Computed values

Formula  expt.  Method  Remark  Result
Pnma Fe3C(110) on P-3m1 BaMg2P2(10-11)  -  r²SCAN+rVV10 with HSE06 band edges  this method failed a lab check: a barrier's change between two metals on one substrate  electron barrier -0.00381 eV; hole barrier 1.76 eV
P63/mmc V2GaC(0001) on R3m InGaZnO4(11-20)  -  r²SCAN+rVV10 with HSE06 band edges  this method failed a lab check: a barrier's change between two metals on one substrate  electron barrier -0.176 eV; hole barrier 3.16 eV
Sn(100)/tetragonal GeO$_2$(110) stack  -  r²SCAN+rVV10 with HSE06 band edges  this method failed a lab check: a barrier's change between two metals on one substrate  electron barrier 0.531 eV; hole barrier 3.22 eV
AlP(001) with a Cd overlayer  -  r²SCAN with HSE06 band edges  this method failed a lab check: a barrier's change between two contacts on one III–V crystal; this method failed a lab check: a barrier's change between two nitrides or other such compounds on Si or Ge  electron barrier 1.22 eV; hole barrier 1.04 eV
interface between Ce(001) and fluorite-structured CaF$_2$(111)  -  r²SCAN+rVV10 with HSE06 band edges  -  electron barrier 2.19 eV
YSi(010)/AlTaO$_4$(001) stack  -  r²SCAN+rVV10 with HSE06 band edges  this method failed a lab check: a barrier's change between two metals on one substrate  electron barrier 0.236 eV; hole barrier 4.75 eV
Au(001) on ZnO(10−10) (wurtzite structure)  Au on ZnO: Schottky barrier for electrons = 0.66 eV (forward current-voltage)  r²SCAN+rVV10 with HSE06 band edges  -  electron barrier 0.680 eV
MgAu(110)/Y$_2$SiO$_5$(20$\bar{1}$) stack  -  r²SCAN+rVV10 with HSE06 band edges  this method failed a lab check: a barrier's change between two metals on one substrate  electron barrier 2.26 eV; hole barrier 4.30 eV
InGaAs$_2$(001) with a PdIn overlayer  -  r²SCAN with HSE06 band edges  this method failed a lab check: a barrier's change between two contacts on one III–V crystal; this method failed a lab check: a barrier's change between two nitrides or other such compounds on Si or Ge  electron barrier 0.0233 eV; hole barrier 0.496 eV
MgAg(100)/PbTi$_3$O$_7$(001) stack  -  r²SCAN+rVV10 with HSE06 band edges  this method failed a lab check: a barrier's change between two metals on one substrate  electron barrier 0.525 eV; hole barrier 2.76 eV
TiSe$_2$(0001)/AlN(0001)A stack  -  r²SCAN+rVV10 with HSE06 band edges  this method failed a lab check: a barrier's change between two metals on one substrate  electron barrier 1.40 eV; hole barrier 4.24 eV
interface between Ir(111) and A-type sesquioxide-structured La$_2$O$_3$(0001)  -  r²SCAN+rVV10 with HSE06 band edges  -  electron barrier 2.92 eV